With harmonic transition-state theory on optB88-vdW//rev-vdW-DF2, we obtain for the reaction Ir(cod)(Cp)* + H* → Ir(cod)* + CpH* on Ir(211) (cod: 1,5-cyclooctadiene) (remark: the same calculation in rev-vdW-DF2 missed its lab check on barriers; the saddle is only one stage's, and another may be higher; the barrier may be far too high, as the path may not begin at the reactant's lowest pose; DFT didn't follow the whole path) a base-10 logarithm of the per-site reverse rate constant in s⁻¹ at 300 °C and unit coverages of -24.4.

Calculations on the decomposition of surface-bound CH3CH2I to surface-bound C2H5 and I on Rh(111) with 9.9 coadsorbed CO per nm² (in-plane cell area 1.01 nm²) with harmonic transition-state theory on RPBE//rev-vdW-DF2 yield a base-10 logarithm of the per-site reverse rate constant in s⁻¹ at 300 °C and unit coverages of 6.5.

With harmonic transition-state theory on r2SCAN+rVV10//rev-vdW-DF2, we obtain for the reaction Ru(C2H5)Cp(CO)2* → RuCp(CO)2* + C2H5* on Ru(10-15) (remark: the same calculation in rev-vdW-DF2 missed its lab check on barriers; an adsorbate's ring lies on the surface, and has nearly left its metal) a base-10 logarithm of the per-site reverse rate constant in s⁻¹ at 300 °C and unit coverages of -15.1.

Calculations on the reaction of adsorbed SiH4 with adsorbed F to give adsorbed SiH3 and adsorbed HF on Mo(321) pre-covered with 10.8 F atoms per nm² (in-plane cell area 1.11 nm²) with harmonic transition-state theory on RPBE//rev-vdW-DF2 (remark: the layer rearranges into a higher form than its reference, and a lower one may exist) yield a base-10 logarithm of the per-site reverse rate constant in s⁻¹ at 300 °C and unit coverages of 1.7.